Computed values

crystal, symmetry, functional, result
SrNi2(PO4)2, R-3, r2SCAN+U, mean Bader effective charge QB of Sr 1.72 e; mean Bader effective charge QB of Ni 1.39 e; mean Bader effective charge QB of P 3.85 e; mean Bader effective charge QB of O -1.53 e
trigonal FeRh2O6, "P-31m, #162", r2SCAN+U, mean Bader effective charge QB of Fe 1.98 e; mean Bader effective charge QB of Rh 1.73 e; mean Bader effective charge QB of O -0.91 e
tetragonal BaAl2Si2, "I4/mmm, #139", r²SCAN, mean Bader effective charge QB of Ba 1.24 e; mean Bader effective charge QB of Al 0.99 e; mean Bader effective charge QB of Si -1.61 e
monoclinic CrP5O15, "Pc, #7", r2SCAN+U+rVV10, mean Bader effective charge QB of Cr 2.04 e; mean Bader effective charge QB of P 3.88 e; mean Bader effective charge QB of O -1.43 e
monoclinic AgBr2, "C2/m, #12", r2SCAN+rVV10, mean Bader effective charge QB of Ag 0.63 e; mean Bader effective charge QB of Br -0.31 e
Sr2FeTcO6, I4/m, r2SCAN+U, mean Bader effective charge QB of Sr 1.64 e; mean Bader effective charge QB of Fe 1.91 e; mean Bader effective charge QB of Tc 2.34 e; mean Bader effective charge QB of O -1.25 e
hexagonal CaCu4Ga, "P-6m2, #187", r²SCAN, mean Bader effective charge QB of Ca 1.39 e; mean Bader effective charge QB of Cu -0.30 e; mean Bader effective charge QB of Ga -0.18 e
HoCd, Pm-3m, r²SCAN, mean Bader effective charge QB of Ho 1.39 e; mean Bader effective charge QB of Cd -1.39 e